Relaxed structures from a DFT study of interstitial O near the interface of Al2O3 on GaN(0001)

They can include metastable forms and reference structures, such as a clean host or a free molecule. Learned potentials proposed many of the starting structures, and made any amorphous part.

A periodic cell (Al52Ga75H4N75O80, charge +2), relaxed in r2SCAN:
286
Lattice="11.4785 0 0 -0.4415 11.47 0 -0.3313 -0.3754 23.6772" pbc="T T T"
N 7.871 5.496 0.034
N 0.799 10.097 0.026
N 8.744 2.463 0.104
N 2.535 4.003 0.063
N 10.951 4.788 0.1
N 4.775 6.255 0.129
N 6.972 8.558 0.14
N 3.922 9.39 0.149
N 6.548 0.186 0.217
N 0.342 1.691 0.188
N 1.698 7.069 0.238
N 10.043 7.834 0.284
N 9.161 10.894 0.279
Ga 5.163 1.489 0.658
Ga 2.164 2.197 0.687
Ga 10.477 3.013 0.747
Ga 7.357 3.74 0.657
Ga 4.317 4.473 0.724
Ga 1.223 5.233 0.745
Ga 6.57 6.753 0.745
Ga 3.532 7.59 0.725
Ga 2.551 10.63 0.717
Ga 8.306 0.739 0.834
Ga 9.582 6.004 0.784
Ga 0.336 8.371 0.784
Ga 5.683 9.842 0.792
Ga 10.97 11.342 0.785
Ga 8.687 9.092 0.87
N 5.186 1.445 2.658
N 2.115 2.208 2.672
N 10.507 2.974 2.711
N 7.397 3.73 2.67
N 4.306 4.496 2.704
N 1.23 5.26 2.712
N 6.56 6.789 2.713
N 3.524 7.587 2.654
N 0.353 8.335 2.74
N 5.671 9.871 2.737
N 2.542 10.619 2.699
N 10.962 11.373 2.74
N 8.297 0.696 2.767
N 9.627 6.015 2.751
N 8.734 9.096 2.8
Ga 1.744 7.065 3.125
Ga 6.518 0.196 3.347
Ga 3.435 0.935 3.326
Ga 0.357 1.699 3.345
Ga 5.641 3.216 3.32
Ga 2.552 3.981 3.344
Ga 7.853 5.494 3.344
Ga 4.796 6.274 3.314
Ga 3.897 9.373 3.323
Ga 8.728 2.486 3.351
Ga 10.945 4.745 3.369
Ga 10.058 7.802 3.371
Ga 6.964 8.574 3.379
Ga 0.802 10.107 3.386
Ga 9.183 10.889 3.386
N 2.12 7.178 4.998
N 6.521 0.2 5.303
N 3.418 0.916 5.295
N 0.344 1.693 5.315
N 8.711 2.454 5.314
N 5.626 3.221 5.288
N 2.528 3.977 5.323
N 10.886 4.685 5.336
N 7.863 5.496 5.303
N 4.838 6.263 5.281
N 9.98 7.814 5.337
N 6.944 8.59 5.332
N 3.913 9.413 5.291
N 0.774 10.092 5.349
N 9.181 10.883 5.345
O 1.096 6.865 5.804
Ga 5.177 1.446 5.945
Ga 7.389 3.728 5.95
Ga 4.314 4.502 5.931
Ga 11.376 -0.06 5.999
Ga 8.279 0.678 5.964
Ga 2.111 2.159 5.979
Ga 10.454 2.904 5.988
Ga 9.601 6.009 5.981
Ga 6.583 6.785 5.951
Ga 3.684 7.634 5.977
Ga 8.679 9.115 5.977
Ga 5.662 9.908 5.959
Ga 2.545 10.614 5.981
Ga 1.103 4.939 6.142
Ga 0.073 8.506 6.132
N 8.283 0.655 7.915
N 5.165 1.44 7.89
N 2.091 2.183 7.94
N 10.502 2.933 7.946
N 7.408 3.728 7.899
N 4.303 4.503 7.871
N 9.603 6.01 7.929
N 6.537 6.806 7.893
N 3.418 7.562 7.876
N 8.748 9.085 7.927
N 5.62 9.874 7.902
N 2.521 10.614 7.925
N -0.083 -0.101 7.954
N 1.193 5.192 8.034
N 0.298 8.336 8.012
Ga 5.631 3.222 8.509
Ga 4.768 6.282 8.504
Ga 6.962 8.609 8.532
Ga 6.502 0.197 8.564
Ga 3.422 0.916 8.596
Ga 8.721 2.435 8.559
Ga 2.592 3.937 8.596
Ga 10.858 4.719 8.643
Ga 7.829 5.513 8.575
Ga 1.656 7.037 8.553
Ga 10.015 7.772 8.644
Ga 3.853 9.358 8.556
Ga 9.184 10.873 8.596
Ga 0.341 1.661 8.653
Ga 0.785 10.105 8.666
N 5.627 3.245 10.428
N 4.774 6.312 10.414
N 6.479 0.24 10.502
N 3.394 0.913 10.543
N 8.733 2.436 10.489
N 2.603 3.96 10.533
N 7.805 5.525 10.528
N 1.686 7.019 10.536
N 6.978 8.66 10.454
N 3.843 9.363 10.482
N 9.214 10.876 10.535
N 0.342 1.627 10.638
N 10.858 4.731 10.59
N 10.05 7.74 10.572
N 0.796 10.014 10.606
Ga 1.218 5.207 11.019
Ga 7.385 3.71 11.063
Ga 4.379 4.548 11.093
Ga 6.501 6.862 11.092
Ga 3.476 7.576 11.098
Ga 8.754 9.109 11.126
Ga 5.621 9.917 11.078
Ga 8.265 0.658 11.193
Ga 5.14 1.516 11.179
Ga 2.12 2.197 11.235
Ga 10.464 2.91 11.178
Ga 2.535 10.604 11.234
Ga 9.518 6.008 11.319
Ga 0.332 8.225 11.273
Ga -0.522 11.269 11.332
H 8.298 0.564 12.725
O 1.107 5.033 12.843
O 6.583 7.394 12.843
O 4.784 1.942 12.941
O 7.316 3.357 12.876
O 4.791 4.784 12.916
O 3.878 7.502 12.889
O 9.071 8.961 12.939
O 5.321 10.002 12.881
O 1.827 2.451 13.058
O 10.39 3.001 13.096
O -0.255 10.713 13.11
O 2.55 10.832 13.098
O 9.023 6.126 13.152
O 0.227 7.848 13.162
Al 8.136 7.672 13.692
Al 5.603 3.307 13.755
Al 0.503 3.6 13.81
Al 5.291 8.389 13.822
Al 8.719 2.908 13.907
Al 4.034 6.063 13.927
Al 0.845 6.382 13.953
Al 4.156 10.906 13.954
Al 10.567 9.199 14.099
Al 1.132 11.139 14.328
Al 2.837 2.403 14.541
O 8.654 1.325 14.743
O -0.284 5.229 14.83
O 2.436 6.195 14.765
Al 9.344 5.737 14.934
O 6.961 8.63 14.863
O 5.54 0.481 15.01
O 4.119 3.606 14.989
O 4.246 9.428 14.978
O 5.083 6.865 15.066
O 9.65 7.629 15.106
O 3.053 0.737 15.211
O 0.423 0.781 15.198
O 6.659 2.982 15.224
O 8.978 4.021 15.198
O 0.708 9.613 15.231
O 9.44 10.251 15.229
Al 10.146 0.508 15.381
O 1.361 3.15 15.367
Al 7.029 1.176 15.596
O 7.533 5.954 15.653
Al 7.956 9.65 15.955
Al 6.501 7.325 16.139
Al 7.457 4.231 16.293
Al 4.506 0.849 16.501
Al 2.431 6.507 16.51
Al 0.62 1.993 16.647
Al -0.143 5.087 16.637
O 7.255 11.107 16.567
Al 4.338 3.974 16.721
Al 4.075 9.171 16.669
O 10.317 1.477 16.838
O 0.745 6.543 16.869
O 2.6 8.226 16.856
Al 0.974 9.081 16.89
O 9.739 5.831 16.963
Al 9.618 7.617 17.032
O 7.967 8.277 17.091
O 6.146 1.456 17.208
O 3.805 2.376 17.263
O 5.915 4.54 17.36
O 3.221 5.22 17.42
O 5.327 8.062 17.357
O 10.762 8.912 17.436
O 0.019 3.585 17.518
O 3.981 10.765 17.464
O 8.495 3.833 17.779
Al 9.534 2.464 18.038
Al 7.137 0.38 18.085
O 1.512 1.415 18.128
O 1.554 9.859 18.47
Al 9.059 5.369 18.699
O 8.483 1.194 18.773
Al 3.279 2.321 18.947
O 9.697 7.222 19.006
Al 5.073 7.685 19.069
Al 10.273 9.323 19.112
Al 1.534 -0.015 19.201
Al 5.889 4.64 19.188
O 5.905 10.801 19.254
O -0.628 11.036 19.305
Al 0.309 3.471 19.382
O 2.136 3.682 19.368
Al 2.92 5.329 19.368
O 4.645 6.017 19.437
O 1.664 6.65 19.447
O 3.749 8.822 19.444
O 8.685 10.133 19.365
Al 4.093 10.667 19.358
O 10.555 2.208 19.499
O 10.695 4.959 19.481
O 3.389 0.612 19.597
Al 1.94 8.453 19.642
Al 9.863 0.51 19.681
O 4.805 3.269 19.654
O 7.529 5.219 19.699
Al -0.198 6.676 19.819
O 6.506 8.099 19.935
Al 7.114 9.695 19.861
O 0.11 8.516 20.079
O 1.58 -0.272 21.137
O 6.724 2.064 21.347
O 0.533 3.611 21.313
O 3.036 5.148 21.298
O 3.986 10.644 21.317
O 9.331 0.637 21.417
Al 5.237 2.933 21.522
O 5.812 4.755 21.518
O 2.038 8.655 21.466
O 3.415 2.29 21.556
O 8.952 3.855 21.57
Al 7.603 5.131 21.625
O 10.794 6.33 21.565
O 7.24 9.764 21.635
Al 3.167 0.466 21.66
O 8.021 6.918 21.724
O 4.838 7.646 21.736
O 10.027 9.267 21.746
Al 0.474 9.598 21.744
Al 2.237 3.642 21.835
Al 8.345 2.132 21.884
Al 10.601 4.522 21.875
Al 4.491 5.894 21.934
Al 6.637 8.073 21.871
Al 3.674 9.017 21.964
Al 9.626 7.531 22.128
Al 8.765 10.482 22.131
H -0.009 1.292 22.843
H 6.25 -0.208 22.872
H 1.346 6.718 22.893
N 3.096 0.517 23.649
N 5.267 2.866 23.649

A periodic cell (Al52Ga75H4N75O80, charge +2), relaxed in r2SCAN:
286
Lattice="11.4785 0 0 -0.4415 11.47 0 -0.3313 -0.3754 23.6772" pbc="T T T"
N 7.843 5.492 0.026
N 0.796 10.074 0.029
N 0.354 1.654 0.13
N 8.709 2.438 0.066
N 2.534 3.992 0.05
N 10.944 4.777 0.112
N 6.96 8.546 0.147
N 6.528 0.161 0.217
N 4.745 6.257 0.166
N 1.688 7.068 0.223
N 3.903 9.359 0.179
N 10.04 7.838 0.277
N 9.151 10.884 0.271
Ga 10.465 2.947 0.633
Ga 7.347 3.732 0.647
Ga 5.155 1.478 0.654
Ga 2.161 2.187 0.672
Ga 4.312 4.46 0.733
Ga 1.252 5.247 0.716
Ga 9.547 6.022 0.737
Ga 2.544 10.621 0.725
Ga 8.286 0.717 0.82
Ga 6.545 6.747 0.761
Ga 3.484 7.571 0.801
Ga 0.341 8.35 0.813
Ga 5.664 9.82 0.808
Ga 10.966 11.316 0.77
Ga 8.677 9.083 0.869
N 10.484 2.881 2.595
N 5.183 1.44 2.656
N 2.107 2.201 2.659
N 7.401 3.726 2.667
N 4.301 4.485 2.71
N 1.24 5.264 2.695
N 9.605 6.021 2.719
N 6.534 6.779 2.732
N 3.436 7.557 2.746
N 2.54 10.62 2.7
N 10.954 11.351 2.72
N 8.276 0.674 2.755
N 0.355 8.317 2.759
N 8.721 9.083 2.799
N 5.647 9.845 2.751
Ga 10.93 4.692 2.959
Ga 6.498 0.175 3.345
Ga 3.432 0.933 3.328
Ga 0.359 1.667 3.317
Ga 8.715 2.462 3.323
Ga 5.641 3.211 3.316
Ga 2.543 3.971 3.344
Ga 7.844 5.491 3.347
Ga 4.763 6.269 3.344
Ga 1.676 7.043 3.375
Ga 10.063 7.807 3.373
Ga 6.955 8.564 3.394
Ga 3.869 9.354 3.352
Ga 0.802 10.1 3.383
Ga 9.176 10.877 3.374
O 10.82 4.186 4.862
N 6.498 0.172 5.302
N 3.422 0.948 5.294
N 0.371 1.614 5.295
N 8.697 2.42 5.3
N 5.658 3.225 5.285
N 2.537 3.991 5.319
N 7.861 5.522 5.312
N 4.761 6.29 5.307
N 1.711 7.098 5.334
N 10.06 7.885 5.335
N 6.966 8.589 5.344
N 3.876 9.376 5.31
N 0.805 10.088 5.334
N 9.183 10.896 5.333
N 11.06 5.212 5.677
Ga 5.182 1.451 5.943
Ga 4.34 4.493 5.924
Ga 8.243 0.641 5.963
Ga 2.104 2.2 5.979
Ga 10.436 2.631 6.027
Ga 7.414 3.739 5.955
Ga 6.515 6.8 5.953
Ga 3.477 7.603 5.957
Ga 0.36 8.33 6.002
Ga 8.722 9.137 5.983
Ga 5.632 9.869 5.961
Ga 2.554 10.64 5.972
Ga -0.513 11.319 5.996
Ga 1.448 5.357 6.107
Ga 9.472 6.216 6.074
N -0.069 -0.093 7.948
N 8.297 0.677 7.91
N 5.181 1.455 7.888
N 2.1 2.208 7.936
N 10.526 2.957 7.913
N 7.426 3.749 7.899
N 4.324 4.514 7.868
N 6.545 6.819 7.895
N 3.439 7.585 7.904
N 8.768 9.107 7.928
N 5.64 9.887 7.904
N 2.538 10.634 7.919
N 1.269 5.282 8.033
N 9.587 6.064 7.987
N 0.355 8.317 7.952
Ga 5.646 3.234 8.51
Ga 4.774 6.306 8.504
Ga 6.982 8.622 8.532
Ga 6.514 0.206 8.564
Ga 3.432 0.932 8.59
Ga 8.73 2.458 8.56
Ga 2.606 3.964 8.587
Ga 10.916 4.768 8.571
Ga 7.823 5.533 8.6
Ga 1.7 7.094 8.631
Ga 10.076 7.83 8.638
Ga 3.875 9.375 8.552
Ga 0.802 10.091 8.632
Ga 9.198 10.89 8.598
Ga 0.369 1.664 8.653
N 5.643 3.26 10.427
N 4.789 6.326 10.419
N 6.498 0.257 10.502
N 3.406 0.931 10.537
N 8.752 2.459 10.48
N 2.617 3.977 10.527
N 10.885 4.748 10.538
N 7.816 5.538 10.542
N 6.996 8.673 10.456
N 3.862 9.384 10.483
N 9.226 10.895 10.535
N 0.354 1.643 10.628
N 1.708 7.046 10.59
N 10.08 7.77 10.571
N 0.809 10.028 10.586
Ga 1.232 5.224 11.016
Ga 7.398 3.723 11.069
Ga 4.393 4.564 11.091
Ga 6.514 6.878 11.098
Ga 3.503 7.6 11.111
Ga 8.773 9.124 11.126
Ga 5.639 9.933 11.077
Ga 8.285 0.679 11.191
Ga 5.153 1.528 11.175
Ga 2.135 2.215 11.229
Ga 10.484 2.939 11.159
Ga 2.546 10.62 11.223
Ga 9.544 6.027 11.295
Ga 0.349 8.254 11.296
Ga -0.504 11.28 11.323
H 8.322 0.614 12.722
O 1.094 5.04 12.837
O 6.601 7.399 12.849
O 4.792 1.948 12.935
O 7.323 3.36 12.876
O 4.799 4.79 12.918
O 3.903 7.518 12.898
O 9.082 8.975 12.941
O 5.344 10.012 12.883
O 1.833 2.46 13.051
O 10.396 3.013 13.08
O 9.048 6.135 13.138
O -0.241 10.719 13.105
O 2.561 10.837 13.092
O 0.233 7.861 13.179
Al 8.157 7.679 13.691
Al 5.607 3.309 13.755
Al 0.506 3.605 13.806
Al 5.312 8.399 13.826
Al 8.729 2.905 13.899
Al 4.049 6.074 13.926
Al 4.168 10.908 13.947
Al 0.849 6.386 13.955
Al 10.578 9.212 14.1
Al 1.141 11.143 14.329
Al 2.839 2.404 14.537
O 8.66 1.329 14.75
O -0.279 5.23 14.831
O 2.446 6.194 14.754
Al 9.351 5.736 14.924
O 6.972 8.634 14.865
O 5.54 0.488 15.008
O 4.122 3.601 14.987
O 4.26 9.434 14.976
O 5.093 6.867 15.073
O 9.648 7.628 15.106
O 3.052 0.74 15.209
O 0.427 0.786 15.201
O 6.662 2.983 15.224
O 8.981 4.022 15.19
O 0.712 9.619 15.235
O 9.448 10.255 15.236
Al 10.152 0.513 15.386
O 1.363 3.152 15.362
Al 7.03 1.179 15.596
O 7.542 5.955 15.653
Al 7.962 9.653 15.959
Al 6.51 7.327 16.14
Al 7.46 4.233 16.287
Al 4.505 0.848 16.499
Al 2.442 6.508 16.499
Al 0.627 2.001 16.649
Al -0.133 5.097 16.637
O 7.252 11.106 16.567
Al 4.335 3.968 16.719
Al 4.083 9.173 16.666
O 10.324 1.488 16.841
O 0.749 6.565 16.845
O 2.612 8.224 16.848
Al 0.976 9.061 16.887
O 9.746 5.83 16.97
Al 9.617 7.614 17.027
O 7.971 8.279 17.094
O 6.143 1.457 17.209
O 3.8 2.372 17.263
O 5.912 4.538 17.352
O 3.208 5.21 17.414
O 5.336 8.068 17.356
O 10.761 8.904 17.438
O 0.04 3.598 17.522
O 3.982 10.766 17.464
O 8.493 3.834 17.776
Al 9.521 2.46 18.039
Al 7.127 0.374 18.085
O 1.515 1.415 18.137
O 1.552 9.847 18.468
Al 9.054 5.368 18.702
O 8.477 1.187 18.769
Al 3.266 2.311 18.945
O 9.691 7.218 19.014
Al 5.068 7.68 19.064
Al 10.271 9.315 19.112
Al 1.532 -0.027 19.2
Al 5.877 4.641 19.176
O 5.902 10.793 19.256
O -0.631 11.031 19.297
Al 0.302 3.468 19.384
O 2.13 3.676 19.386
Al 2.919 5.323 19.369
O 4.638 6.014 19.418
O 1.655 6.64 19.443
O 3.744 8.813 19.436
O 8.682 10.126 19.365
Al 4.09 10.654 19.36
O 10.547 2.205 19.495
O 10.684 4.953 19.494
O 3.389 0.6 19.602
O 4.788 3.277 19.649
Al 1.939 8.444 19.644
Al 9.858 0.501 19.672
O 7.516 5.212 19.699
Al -0.203 6.672 19.825
O 6.497 8.089 19.939
Al 7.109 9.684 19.86
O 0.108 8.509 20.082
O 1.575 -0.286 21.137
O 6.701 2.066 21.313
O 0.521 3.603 21.318
O 3.03 5.148 21.302
O 3.978 10.621 21.328
O 9.316 0.631 21.404
Al 5.219 2.935 21.513
O 5.79 4.76 21.53
O 2.035 8.638 21.469
O 3.408 2.279 21.55
O 8.939 3.852 21.573
Al 7.583 5.13 21.62
O 10.788 6.328 21.57
O 7.232 9.754 21.635
Al 3.164 0.452 21.659
O 8.017 6.913 21.726
O 4.828 7.636 21.747
O 10.023 9.268 21.74
Al 0.473 9.583 21.749
Al 2.232 3.635 21.82
Al 8.319 2.122 21.85
Al 10.591 4.522 21.869
Al 6.626 8.064 21.876
Al 4.47 5.892 21.972
Al 3.662 8.998 21.993
Al 9.622 7.535 22.123
Al 8.756 10.477 22.124
H 0.045 1.223 22.786
H 6.224 -0.244 22.872
H 1.363 6.748 22.88
N 3.091 0.504 23.645
N 5.258 2.857 23.647

A periodic cell (Al52Ga75H4N75O80, charge +2, net moment 2 μB), relaxed in r2SCAN:
286
Lattice="11.4785 0 0 -0.4415 11.47 0 -0.3313 -0.3754 23.6772" pbc="T T T"
N 7.839 5.5 0.029
N 0.784 10.092 0.026
N 8.72 2.455 0.09
N 2.515 4.008 0.074
N 10.936 4.79 0.118
N 4.737 6.267 0.148
N 6.951 8.557 0.144
N 6.525 0.173 0.217
N 0.326 1.683 0.164
N 1.672 7.065 0.247
N 3.895 9.37 0.175
N 10.029 7.84 0.281
N 9.144 10.891 0.276
Ga 5.147 1.484 0.649
Ga 7.338 3.737 0.642
Ga 2.149 2.188 0.664
Ga 10.457 2.994 0.71
Ga 4.309 4.472 0.717
Ga 6.537 6.756 0.749
Ga 2.535 10.628 0.723
Ga 8.284 0.73 0.825
Ga 1.215 5.245 0.765
Ga 9.547 6.019 0.757
Ga 3.478 7.58 0.784
Ga 0.326 8.367 0.802
Ga 5.657 9.831 0.806
Ga 10.955 11.336 0.776
Ga 8.668 9.09 0.868
N 2.1 2.192 2.646
N 5.172 1.442 2.651
N 10.483 2.953 2.689
N 7.383 3.729 2.657
N 4.305 4.495 2.69
N 9.58 6.031 2.731
N 6.512 6.793 2.72
N 3.433 7.57 2.73
N 0.336 8.344 2.745
N 5.639 9.857 2.75
N 2.529 10.623 2.699
N 10.943 11.379 2.729
N 8.274 0.688 2.761
N 1.21 5.265 2.758
N 8.713 9.094 2.799
Ga 10.888 4.74 3.194
Ga 6.493 0.186 3.344
Ga 3.424 0.932 3.323
Ga 0.349 1.694 3.326
Ga 8.7 2.477 3.331
Ga 5.629 3.211 3.307
Ga 2.564 3.95 3.287
Ga 7.807 5.498 3.325
Ga 4.748 6.277 3.333
Ga 1.671 7.087 3.324
Ga 3.863 9.364 3.349
Ga 10.048 7.816 3.36
Ga 6.945 8.572 3.385
Ga 0.787 10.121 3.384
Ga 9.168 10.887 3.375
O 10.85 4.723 5.214
N 6.505 0.181 5.299
N 3.409 0.94 5.296
N 0.344 1.71 5.303
N 8.721 2.469 5.298
N 5.627 3.222 5.278
N 2.533 3.967 5.269
N 7.825 5.508 5.288
N 4.737 6.288 5.3
N 1.648 7.058 5.293
N 10.069 7.794 5.327
N 6.964 8.585 5.335
N 3.857 9.356 5.308
N 0.776 10.103 5.34
N 9.184 10.882 5.332
Ga 1.207 5.257 5.634
Ga 8.269 0.664 5.942
Ga 5.177 1.443 5.937
Ga 7.386 3.73 5.935
Ga 4.315 4.5 5.912
Ga 6.504 6.803 5.935
Ga 3.43 7.575 5.94
Ga 5.63 9.869 5.941
Ga 11.387 -0.089 5.983
Ga 2.102 2.2 5.974
Ga 10.46 2.868 5.973
Ga 9.515 6.081 5.959
Ga 0.341 8.325 5.988
Ga 8.738 9.098 5.964
Ga 2.541 10.629 5.964
N 0.71 5.124 7.513
N -0.071 -0.076 7.94
N 8.286 0.644 7.894
N 5.176 1.446 7.888
N 2.104 2.216 7.942
N 10.469 2.898 7.911
N 7.437 3.733 7.885
N 4.385 4.506 7.859
N 9.526 6.04 7.889
N 6.521 6.829 7.879
N 3.473 7.627 7.892
N 0.357 8.313 7.947
N 8.783 9.085 7.913
N 5.655 9.89 7.888
N 2.534 10.628 7.917
N 1.671 5.395 8.298
Ga 8.696 2.398 8.549
Ga 5.687 3.212 8.504
Ga 4.771 6.314 8.504
Ga 6.99 8.623 8.514
Ga 3.909 9.41 8.545
Ga 6.515 0.196 8.554
Ga 3.433 0.91 8.592
Ga 10.601 4.662 8.623
Ga 7.77 5.537 8.565
Ga 10.07 7.79 8.604
Ga 0.784 10.117 8.622
Ga 9.199 10.875 8.578
Ga 0.357 1.675 8.654
Ga 2.811 3.826 8.685
Ga 1.788 7.321 8.726
N 5.653 3.258 10.422
N 4.789 6.327 10.422
N 7.001 8.67 10.442
N 6.503 0.254 10.494
N 3.41 0.928 10.54
N 8.754 2.45 10.475
N 10.881 4.742 10.521
N 7.822 5.535 10.517
N 10.085 7.752 10.546
N 3.871 9.388 10.481
N 9.229 10.889 10.518
N 0.363 1.646 10.635
N 2.652 3.955 10.587
N 1.722 7.078 10.639
N 0.809 10.03 10.579
Ga 1.247 5.226 10.985
Ga 7.409 3.718 11.064
Ga 4.431 4.566 11.122
Ga 6.526 6.88 11.089
Ga 3.534 7.612 11.14
Ga 8.78 9.116 11.104
Ga 5.653 9.931 11.074
Ga 8.29 0.664 11.188
Ga 5.166 1.523 11.17
Ga 10.483 2.918 11.169
Ga 2.55 10.617 11.223
Ga 2.143 2.193 11.27
Ga 9.536 6.034 11.3
Ga 0.333 8.269 11.312
Ga -0.507 11.277 11.313
H 8.328 0.603 12.717
O 1.063 5.046 12.808
O 6.609 7.4 12.842
O 4.805 1.956 12.922
O 7.326 3.367 12.874
O 4.821 4.801 12.938
O 3.914 7.52 12.919
O 9.092 8.971 12.923
O 5.353 10.005 12.881
O 1.822 2.465 13.081
O 10.386 3.017 13.078
O 9.046 6.132 13.134
O -0.237 10.722 13.096
O 2.566 10.847 13.095
O 0.226 7.87 13.187
Al 8.163 7.685 13.688
Al 5.608 3.307 13.759
Al 0.489 3.618 13.81
Al 5.324 8.396 13.833
Al 8.719 2.906 13.903
Al 4.051 6.073 13.945
Al 0.841 6.385 13.944
Al 4.178 10.898 13.941
Al 10.577 9.222 14.097
Al 1.138 11.164 14.326
Al 2.813 2.424 14.579
O 8.648 1.329 14.748
O 2.436 6.189 14.749
O -0.286 5.229 14.82
Al 9.342 5.737 14.929
O 6.975 8.632 14.863
O 5.523 0.495 15.005
O 4.114 3.611 14.992
O 4.267 9.433 14.978
O 5.097 6.868 15.084
O 9.643 7.629 15.1
O 0.407 0.805 15.181
O 3.025 0.757 15.227
O 6.659 2.986 15.226
O 8.983 4.019 15.194
O 0.707 9.644 15.235
O 9.44 10.254 15.226
Al 10.137 0.512 15.382
O 1.336 3.176 15.384
Al 7.019 1.178 15.597
O 7.538 5.951 15.652
Al 7.959 9.654 15.961
Al 6.513 7.327 16.148
Al 7.459 4.232 16.295
Al 4.492 0.85 16.502
Al 2.427 6.505 16.5
Al -0.147 5.07 16.63
O 7.245 11.108 16.566
Al 0.605 1.989 16.653
Al 4.34 3.976 16.727
Al 4.075 9.171 16.668
O 2.591 8.228 16.837
O 10.311 1.455 16.853
O 0.744 6.521 16.862
Al 0.976 9.102 16.889
O 9.74 5.828 16.959
Al 9.622 7.612 17.028
O 7.972 8.277 17.091
O 6.135 1.455 17.207
O 3.796 2.381 17.264
O 5.915 4.541 17.362
O 3.218 5.222 17.413
O 5.331 8.07 17.359
O 10.765 8.907 17.432
O -0.019 3.571 17.526
O 3.969 10.766 17.46
O 8.492 3.833 17.779
Al 9.539 2.469 18.04
Al 7.128 0.384 18.087
O 1.507 1.412 18.127
O 1.55 9.862 18.471
Al 9.052 5.369 18.7
O 8.475 1.2 18.771
Al 3.263 2.323 18.947
O 9.69 7.223 19.002
Al 5.062 7.686 19.068
Al 10.263 9.319 19.108
Al 1.522 -0.016 19.204
Al 5.876 4.646 19.191
O 5.894 10.802 19.253
O -0.64 11.033 19.297
Al 0.294 3.474 19.394
O 2.116 3.686 19.359
Al 2.911 5.329 19.368
O 4.632 6.02 19.429
O 1.654 6.651 19.446
O 3.736 8.821 19.43
O 8.673 10.13 19.357
Al 4.081 10.663 19.358
O 10.548 2.204 19.51
O 10.685 4.961 19.484
O 3.382 0.613 19.601
Al 1.932 8.453 19.645
Al 9.851 0.507 19.676
O 4.783 3.279 19.653
O 7.518 5.218 19.701
Al -0.206 6.677 19.821
O 6.493 8.098 19.937
Al 7.101 9.694 19.861
O 0.101 8.516 20.078
O 1.566 -0.274 21.134
O 6.71 2.082 21.328
O 0.519 3.618 21.321
O 3.021 5.149 21.3
O 3.97 10.632 21.323
O 9.313 0.635 21.411
Al 5.219 2.94 21.522
O 5.789 4.768 21.522
O 2.026 8.651 21.469
O 3.393 2.293 21.555
O 8.941 3.862 21.579
Al 7.583 5.135 21.625
O 10.782 6.333 21.568
O 7.226 9.764 21.634
Al 3.155 0.464 21.656
O 8.009 6.921 21.725
O 4.821 7.649 21.74
O 10.014 9.271 21.74
Al 0.462 9.596 21.747
Al 2.222 3.648 21.847
Al 8.327 2.133 21.87
Al 10.589 4.529 21.886
Al 6.62 8.074 21.874
Al 4.465 5.902 21.954
Al 3.654 9.01 21.991
Al 9.614 7.537 22.126
Al 8.751 10.483 22.13
H -0.023 1.276 22.82
H 6.227 -0.232 22.873
H 1.335 6.713 22.903
N 3.082 0.51 23.639
N 5.249 2.863 23.638
